Simulation summary

| Crystal | Space group | System | Functional | Remark | Calculated band-gap energy [eV] | expt. |
|---|---|---|---|---|---|---|
| VCrRbCl₆ | - | thin film exposing the (112̄0) face, about 9 Å thick, with I for the outermost Cl | HSE12s | - | 1.35 | - |
| cubic PtS₂(001) surface | Fd3̄m, no. 227 | 7.5 Å film | DFT (PBEsol) | - | 0.00 | bulk PtS2 (P-3m1): band gap 0.95 eV |
| orthorhombic NiCo₂AgF₈(010) surface | Cmmm, no. 65 | 10.2 Å film | DFT (r2SCAN) | not the ground state | 0.00 | - |
| tetragonal MoTiN | P4/nmm, no. 129 | - | MS1 | - | 0.00 | - |
| RuB | - | (10-10) film, about 12 Å thick | DFT (PBEsol) | - | 0.00 | - |
| triclinic GaS₂ | P1̄, no. 2 | - | MGGAC | - | 1.90 | - |
| hexagonal Al₆RhGe₂(101̄0) surface | P6̄2m, no. 189 | 11.6 Å film | MS-B86bl | - | 0.00 | - |
| hexagonal RhMg₂Si | P6₃/mmc, no. 194 | - | hybrid DFT (HSE06) | - | 0.00 | - |
| trigonal RhIr₂ | P3̄m1, no. 164 | - | DFT (r2SCAN) | - | 0.00 | - |
| trigonal Ni₈Co₂MnFe | P3̄1m, no. 162 | - | HSE12s | - | 0.00 | - |
| LaRhAsF | P4/nmm | (100) surface, 12.0 Å film | AM05 | - | 0.00 | - |
| Pt6Cu5Al | Cmmm | (010) surface, 5.9 Å film | hybrid DFT (HSE06) | - | 0.00 | - |
| hexagonal Au₃Ca₃PSb₂ | P6̄2m, no. 189 | - | hybrid DFT (HSE06) | - | 0.00 | - |
| Ag4Au5Cu | P2/m | - | HISS | - | 0.00 | - |
| tetragonal AgPtY₂(110) surface | P4/mmm, no. 123 | 9.9 Å film | hybrid DFT (HSE06) | - | 0.00 | - |
| tetragonal AlCoTi(100) surface | I4mm, no. 107 | 5.6 Å film | HISS | - | 0.00 | - |